Calculations on an O atom (bonded to 2 Ga and 1 Zn; 2.47 Å from the defect) at an O vacancy holding one H (charge -1; as H on metal; the missing O was bonded to 2 Ga and 1 Zn; nearest metals Ga at 1.6 Å, Ga at 1.6 Å, Zn at 2.3 Å, Ga at 2.9 Å and Ga at 3.1 Å) in a-GaZnO (Ga:Zn = 5:1) with HSE06 on r²SCAN geometries (remark: such values missed their lab check; a learned potential made the glass; metals trap two of the electrons) yield a ¹⁷O NMR quadrupolar coupling parameter C_Q of 5.80 MHz.

Calculations on an O atom (bonded to 1 In, 1 Ga and 1 Zn at 1.86 to 2.07 Å) in amorphous phase of In-Ga-Zn-O with 4:1:1 cation stoichiometry (undefected host, quenched structure no. 7) with r²SCAN with semicore states (remark: such values missed their lab check; a learned potential made the glass) yield a ¹⁷O NMR quadrupolar coupling parameter C_Q of 4.89 MHz.

Calculations on an O atom (bonded to 1 In and 2 Ga; 3.43 Å from the defect) at interstitial H (charge -1; as H on metal; nearest metals In at 1.8 Å, In at 2.0 Å, Ga at 2.8 Å, Ga at 2.8 Å and In at 3.2 Å) in amorphous In-Ga oxide (In:Ga = 1:5) with LAK on r²SCAN geometries (remark: such values missed their lab check; a learned potential made the glass; usually not the lowest form at this charge; includes a lasting rearrangement of the glass; the sign means little, as η is near 1) yield a ¹⁷O NMR quadrupolar coupling parameter C_Q of -4.69 MHz.

With HSE06 on r²SCAN geometries, we obtain for an O atom (bonded to 1 In, 1 Ga and 2 Zn; 3.49 Å from the defect) at an O vacancy (charge 0; the missing O was bonded to 2 Ga; nearest metals Ga at 1.7 Å, Ga at 1.7 Å, Zn at 2.7 Å, Ga at 2.9 Å and Zn at 3.1 Å) in amorphous phase of In-Ga-Zn-O with 1:4:1 cation stoichiometry (remark: such values missed their lab check; a learned potential made the glass) a ¹⁷O NMR quadrupolar coupling parameter C_Q of -2.16 MHz.